Calculations on Bi2FeAlO6 (bismuth iron aluminum oxide) (R3, rhombohedral) (uniaxially strained by +3% along [0001], zero transverse strain) with GGA-PBE (remark: doubtful) yield an electron band mass of 6.66 m_0.
Calculations on Hf2TiCN2 (P3m1, trigonal) with GGA-PBE yield a mean atomic volume of 11 Å^3/atom.
Experimentally, unstrained AlN (point group 6mm, P63mc) has a density of 3.26 g/cm³. Experimentally, unstrained AlN (wurtzite, P63mc) has a = 3.112 Å. Calculations on w-AlN (ε_biax = +2.4% in the (11-20) plane) with GGA-PBEsol yield a lattice parameter along the a axis of 3.160 Å, a cell length c of 5.103 Å, a ρ of 3.144 g cm⁻³, a mean nearest-neighbour distance of 1.906 Å, a minimum distance from Al to its nearest neighbors of 1.906 Å and a largest Al–ligand distance in the first coordination shell of 1.933 Å.
Calculations on KZnInH6 (P-6m2) with PBE+U yield an electron band mass of 0.49 m_0.
With SevenNet-0+D3(BJ) (machine-learned potential), we obtain for KBiSn2O6 (Amm2) (+2% uniaxial strain along [010], other dimensions held) a strain energy of 3.721 meV per atom and a longitudinal stress in uniaxial tension (+) or compression (−) of 4.232 GPa.
With GGA-PBE, we obtain for ordered Cd0.5Mg0.5S0.5Se0.5 (P3m1, trigonal) (uniaxially strained by +0.5% along [1-100]) a calculated electronic band gap of 1.2 eV.
Calculations on La2YScO6 (lanthanum yttrium scandium oxide) (P4/mmm, tetragonal) (at a pressure of 3 GPa) with GGA-PBEsol yield a lattice parameter along the a axis of 4.135 Å, a cell length c of 8.222 Å, a ρ of 5.995 g cm⁻³, a mean nearest-neighbour distance of 2.199 Å and a ⟨d⟩ from the Y site to its 6 NNs of 2.091 Å.
Calculations on Mg3SeTe2 (P3m1, trigonal) with MACE-MPA-0 (machine-learned potential) yield a G_Hill of 13.71 GPa, a Young's modulus (Voigt–Reuss–Hill average) of 36.98 GPa, an elastic stiffness coefficient c11 of 62.80 GPa, an elastic stiffness coefficient c12 of 31.16 GPa, an elastic stiffness coefficient c13 of 26.92 GPa and an elastic stiffness coefficient c33 of 69.98 GPa.
Calculations on W2ReO9 (P-3m1) with PET-OMAD-S (machine-learned potential) yield an elastic stiffness coefficient c44 of 212.7 GPa, a Hill-averaged Poisson ratio of 0.277, a longitudinal sound speed in the polycrystalline material of 7.530 km/s, an aggregate shear-wave velocity VS of 4.181 km/s and a ΘD (elastic) of 581.1 K.
With GGA-PBEsol, we obtain for MgLu2S4 (magnesium lutetium sulfide) (Fd-3m, cubic) a calculated minimum direct band gap of 1.720 eV.
With r2SCAN0, we obtain for LiMnPO4 (I-4, tetragonal) a calculated electronic band gap of 6.0 eV.
Calculations on Zn3PBi (Pmm2, orthorhombic) with revTPSS yield a D(E) averaged from about 0.2 eV below to about 0.2 eV above EF of 0.244 states/eV per atom.
When BaH2 (Pnma) is measured, the formation enthalpy is -40.9 kcal/mol (298 K). With GGA-PBE, we obtain for BaH2 (Fm-3m) an enthalpy of formation of -0.5 eV per atom.
With PET-OMat-S (machine-learned potential), we obtain for intermetallic RuTiSn (P63/mmc, hexagonal) a mean atomic volume of 17 Å^3/atom.
Calculations on ordered PtGe0.5Si0.5 (Pm, monoclinic) with GGA-PBEsol yield an enthalpy of formation of -0.6 eV per atom.
With GGA-PBE, we obtain for intermetallic Co3Pd2Ni3 (Pm, monoclinic) (ε_biax = -2% in the (001) plane) a D(E) averaged from about 0.2 eV below to about 0.2 eV above EF of 1.254 states/eV per atom, a near-EF spin polarization of -77.35 %, a largest on-site spin moment of 1.833 μ_B, a strain energy of 11.71 meV per atom and a mean in-plane stress σ∥ (positive = tensile) of -7.923 GPa.
In the lab, Si0.5Ge0.5 (alloy, amorphous) shows an optical gap of 1.45 eV (film, hydrogenated a-Si,Ge:H, about 50 at.% Ge, glow discharge, Tauc plot). With r2SCAN+rVV10, we obtain for ordered Si0.5Ge0.5 (I-4m2, tetragonal) (lattice fixed to that of SiSn) a calculated electronic band gap of 0.0 eV.
Calculations on ordered Sn0.25Ge0.25Si0.5O2 (P3, trigonal) ((0001)-plane biaxial strain: +2.4%, cell clamped out of plane) with HSE06@PBE yield a calculated electronic band gap of 5.3 eV.
With GGA-PBE, we obtain for HfNi2Si2 (hafnium nickel silicide) (I4/mmm, tetragonal) (ε_biax = +1.6% in the (001) plane) a D(E) averaged from about 0.2 eV below to about 0.2 eV above EF of 0.495 states/eV per atom, a strain energy of 4.379 meV per atom and a mean in-plane stress σ∥ (positive = tensile) of 3.326 GPa.
With WC, we obtain for LaScAl2O6 (lanthanum scandium aluminum oxide) (Imm2, orthorhombic) (uniaxially strained by +0.5% along [001]) a calculated minimum direct band gap of 3.635 eV.
With GGA-PBE, we obtain for SnGe (F-43m) a mean atomic volume of 31 Å^3/atom.
Calculations on Sr2TiNbO6 (I4/m) (-1% uniaxial strain along [100]) with MACE-MPA-0 (machine-learned potential) yield a strain energy of 0.812 meV per atom and a longitudinal stress in uniaxial tension (+) or compression (−) of -2.042 GPa.
With PET-OMat-S (machine-learned potential), we obtain for NiFeO3 (R32) an elastic stiffness coefficient c44 of 45.31 GPa, a Hill-averaged Poisson ratio of 0.353, a longitudinal sound speed in the polycrystalline material of 6.699 km/s, an aggregate shear-wave velocity VS of 3.190 km/s and a ΘD (elastic) of 493.4 K.
With PET-OMat-S (machine-learned potential), we obtain for NbWSe2S2 (P3m1) (remark: doubtful: it includes the strain energy of another functional's geometry) an enthalpy of formation of -0.8 eV per atom.